Formula & Space group & System & experiment & Method & Remark & Surface energy γ [J/m2] \\
\hline
NbMo(010) surface & Cmmm, #65 & 18.4 Å thick film & - & PBE & - & 2.44 \\
NiFe(10-11) surface & R-3m, #166 & 4.3 Å thick film & - & SevenNet-l3i5 (machine-learned potential) & - & 1.49 \\
ordered W$_{0.5}$Mo$_{0.5}$Si$_2$(100) surface & Cmmm, #65 & 11.2 Å thick film & - & PET-OMat-S (machine-learned potential) & - & 2.01 \\
zinc-blende GaP(110) surface & - & 5.8 Å thick film & surface energy = 1.5 J/m² (single crystal, (110) face, indentation bend fracture) & CHGNet 0.3.0 (machine-learned potential) & - & 0.46 \\
CsTlClI(110) surface & P4mm, #99 & 10.2 Å thick film & - & r2SCAN & doubtful: it includes the strain energy of another functional's geometry & 0.09 \\
FeB-type HfSi & Pnma & (100) surface, 10.2 Å film & - & r²SCAN+rVV10 & doubtful: it includes the strain energy of another functional's geometry & 2.85 \\
Zn$_4$SSe$_2$Te(11-20) surface & P3m1, #156 & 8.2 Å thick film & - & PET-MAD-S 1.6 (machine-learned potential) & - & 0.31 \\
Cd$_3$HgSeTe$_3$(11-20) surface & R3m, #160 & 6.8 Å thick film & - & PBEsol & - & 0.26 \\
PtIn2 & Fm-3m & (110) surface, 4.5 Å film & - & PBEsol & - & 0.98 \\
ordered HgS$_{0.6}$Se$_{0.4}$(11-20) surface & R3m, #160 & 6.4 Å thick film & - & LDA & doubtful: it includes the strain energy of another functional's geometry & 0.33 \\
Ti2CoAuGe2 & Pmn21 & (100) surface, 5.7 Å film & - & PBEsol & - & 1.87 \\
SnSiO4 & C2221 & (110) surface, 5.1 Å film & - & PBE+D3 & doubtful: it includes the strain energy of another functional's geometry & 0.53 \\
Fe3CoPtNi & P3m1 & (11-20) surface, 6.0 Å film & - & PET-OMat-S (machine-learned potential) & - & 2.02 \\
AuInSn(11-20) surface & R-3m, #166 & 9.3 Å thick film & - & PBE & doubtful: it includes the strain energy of another functional's geometry & 0.45 \\
NiCuAl$_2$(010) surface & Cm, #8 & 8.7 Å thick film & - & PET-OMat-S (machine-learned potential) & - & 1.72 \\
alpha-cristobalite GeO$_2$(001) surface & - & 5.5 Å thick film & - & LAK & doubtful: it includes the strain energy of another functional's geometry & 1.70 \\
ordered Ta$_{0.5}$Nb$_{0.5}$P(010) surface & Imm2, #44 & 8.4 Å thick film & - & PBE & - & 2.73 \\
ordered In$_{0.5}$Ga$_{0.5}$Se(110) surface & P4/mmm, #123 & 11.3 Å thick film & - & PBEsol & - & 0.29 \\
NbSiC$_2$(11-20) surface & R3m, #160 & 4.8 Å thick film & - & PBE & - & 1.75 \\
TiGeSi & F222 & (110) surface, 6.3 Å film & - & SevenNet-0 (machine-learned potential) & - & 1.14 \\
ordered SnSe$_{0.5}$Te$_{0.5}$(100) surface & C2/m, #12 & 14.2 Å thick film & - & PET-OMat-S (machine-learned potential) & - & 0.18 \\
ordered Sn$_{0.5}$Ge$_{0.5}$O$_2$(001) surface & P2$_1$/c, #14 & 7.4 Å thick film & - & rigid-ion Morse (force field) & - & 2.16 \\
CaAg & Cmcm & (001) surface, 11.7 Å film & - & PBE & - & 0.65 \\
PbHfO3 & Pnma & (001) surface, 5.8 Å film & - & PBEsol & - & 0.79 \\
MnFe2Co & P4mm & (110) surface, 7.9 Å film & - & RPBE & doubtful: it includes the strain energy of another functional's geometry & 2.28 \\
CaGaAl$_2$As(11-20) surface & P3m1, #156 & 6.3 Å thick film & - & PET-OMat-S (machine-learned potential) & - & 0.65 \\
AlGaMgO$_4$(11-20) surface & R3m, #160 & 4.8 Å thick film & - & SCAN & doubtful: it includes the strain energy of another functional's geometry & 1.03 \\
KF(001) surface & Fm-3m, #225 & 5.3 Å thick film & - & PET-MAD-S 1.6+D3(BJ) (machine-learned potential) & - & 0.34 \\
Ga$_2$AlP$_2$As(11-20) surface & P3m1, #156 & 5.9 Å thick film & - & PBEsol & - & 0.89 \\
GaAlNP(010) surface & Cm, #8 & 5.2 Å thick film & - & PBE+D3 & doubtful: it includes the strain energy of another functional's geometry & 1.12 \\
MgCdZnO$_3$(11-20) surface & P3m1, #156 & 6.7 Å thick film & - & MACE-MPA-0 (machine-learned potential) & - & 0.84 \\
HfZr$_2$N$_3$(110) surface & I4/mmm, #139 & 9.2 Å thick film & - & PBE & - & 1.45 \\